{"compound": "WSb2O6", "space_group": "Pc", "method": "r2SCAN, an upper bound", "polar well depth [meV/atom]": 11.2, "polarisation reversal barrier [meV/atom]": 11.2}
{"compound": "O6PbV2", "space_group": "C2/m", "method": "r2SCAN+U, an upper bound", "polar well depth [meV/atom]": 0.0, "polarisation reversal barrier [meV/atom]": 0.0}
{"compound": "Ac3BiFe4O12", "space_group": "R3", "method": "r2SCAN+U, an upper bound", "polar well depth [meV/atom]": 4.2, "polarisation reversal barrier [meV/atom]": 4.2}
{"compound": "BrI2Li2Rb", "space_group": "P-4m2", "method": "r2SCAN+rVV10, an upper bound", "polar well depth [meV/atom]": 0.0, "polarisation reversal barrier [meV/atom]": 0.0}
{"compound": "F3LiMn", "space_group": "R-3", "method": "r2SCAN+U, an upper bound", "polar well depth [meV/atom]": 0.0, "polarisation reversal barrier [meV/atom]": 0.0}
{"compound": "orthorhombic FeLaO3", "method": "r2SCAN+U, an upper bound", "polar well depth [meV/atom]": 0.0, "polarisation reversal barrier [meV/atom]": 0.0}